Compound	Symmetry	Functional	Remark	Formation energy from the elements [eV/atom]	measured
CsGaF4	P4/mmm	HSE06	-	-2.9	-
ZrFe5	F-43m	r²SCAN+rVV10	-	-0.1	-
SrNiSn3	I4mm	MACE-MPA-0 (machine-learned potential)	-	-0.4	-
BaAuSi	P63/mmc	PBEsol	-	-0.6	-
LiCuAl2S4	I-4	MS0	-	-1.2	-
TaTiN2	Cmc21	HSE06	-	-1.4	-
Mg3TlN	Pm-3m	OFR2	-	-0.4	-
ruthenium dioxide	P42/mnm	GAM	-	-0.7	formation enthalpy = -305 kJ/mol
BaZn3Si	R3m	PBEsol	-	-0.1	-
MgAl2Se4	I422	PET-OMat-S+D3(BJ) (machine-learned potential)	-	-0.8	-
Ta2Ru3In	P4/mmm	r2SCAN	-	-0.4	-
MoW2N3	Cm	r2SCAN	-	-0.3	-
La2Sc2InN5	R3m	vdW-DF2	-	-1.2	-
Ti4ZrV3C4	R3m	AM05	doubtful: it includes the strain energy of another functional's geometry	-0.5	-
TiGe2	I4/mmm	HSE06	-	-0.2	-
BaPdZnIn	R3m	PET-MAD-S 1.6 (machine-learned potential)	-	-0.5	-